Formula, Symmetry, System, Functional, Remark, Result
non-crystalline In–Ga–Zn oxide with [In]:[Ga]:[Zn] = 3:2:1, -, "In atom (bonded to 5 O; 3.71 Å from the defect) at an O vacancy (charge 0; the missing O was bonded to 2 In and 1 Ga; nearest metals In at 1.7 Å, In at 1.8 Å, Ga at 2.4 Å, In at 3.0 Å and Ga at 3.4 Å)", r2SCAN, not checked against measurements; a learned potential made the glass; with the core hole its sign may differ, "initial-state chemical shift of the In 1s binding energy from its mean in the defect-free film 0.31 eV; ΔEB(In 1s, initial state) with respect to the same site in the defect-free cell 0.14 eV"
gas-phase dissociation GeCl3(StBu) → GeCl3 + StBu, -, -, B2GP-PLYP-D3(BJ)//ωB97X-D3(BJ), not checked against measurements, BDE at 0 K 3.14 eV
Fe_Ga+H near the a-SiO2/a-InGaZnO4 interface (model 2), -, "4.1 Å deep in a-InGaZnO4, measured from interface 1", r2SCAN, one site in one model; not checked against measurements, "Eb(H) referenced to H interstitial 5.0 Å inside a-InGaZnO4, bound > 0, EF = midgap of a-InGaZnO4 0.29 eV; binding energy versus interstitial H 5.0 Å into amorphous InGaZnO4, positive if bound, n-type limit with EF at the a-InGaZnO4 CBM 0.29 eV"
the gas-phase ion-pair formation e⁻ + IrMe(CO)4 → Ir(CO)4⁺ + CH3⁻ + e⁻, -, -, B2GP-PLYP-D3(BJ)//ωB97X-D3(BJ), not checked against measurements, reaction threshold energy from thermochemistry at 0 K 9.25 eV
clean Cu(111), -, "reaction HfCp(NMe2)3 → C11H22HfN3* + H* (by C-H scission; HfCp(NMe2)3 = (cyclopentadienyl)tris(dimethylamido)hafnium) at a full inhibitor layer of pivalic acid (bound by tBuCOOH → C5H9O2* + ½ H2; 3.4 per nm²), less one molecule per cell,, surface cell area 1.48 nm², p = 10 Pa", transition-state theory on optB88-vdW//r2SCAN+rVV10, "not checked against measurements; an unconfirmed saddle; assumes that the H is carried off; the inhibitors move aside, over an unknown barrier; with estimated vibrations", "log₁₀ of the net reaction rate per surface site (s⁻¹) at 150 °C, side reactions ignored -6.3; log₁₀ of the net reaction rate per surface site (s⁻¹) at 250 °C, side reactions ignored -5.3; log₁₀ of the net reaction rate per surface site (s⁻¹) at 350 °C, side reactions ignored -4.8"
Ir, Fm-3m, C migration by the interstitial mechanism, r2SCAN+rVV10 + harmonic transition-state theory on rescaled r2SCAN geometries and vibrations, the same calculation in r2SCAN missed its lab check on diffusivities, "log₁₀ D (D in m²/s) at 100 °C -27.6; log₁₀ D (D in m²/s) at 400 °C -18.0; log₁₀ D (D in m²/s) at 800 °C -13.6; diffusion Ea (local Arrhenius slope, 400 °C) 1.59 eV; log₁₀[D₀/(m² s⁻¹)] at 400 °C -6.2"
hexagonal NbSi2 (niobium disilicide), P6222, -, PBEsol + non-self-consistent spin-orbit coupling on rescaled r2SCAN geometries, not checked against measurements, bulk ballistic conductance per unit area along [0001] at 300 K 0.351 ×10¹⁵ S/m²
beta-silicon nitride, -, "point defect V_Si, charge 0, spin 1, about Cs symmetry, nucleus: N with 2 Si at 1.70 to 1.71 Å, with the most spin, mean of 2 alike", HSE06, -, p-orbital spin population in the atom's PAW sphere 0.514 electrons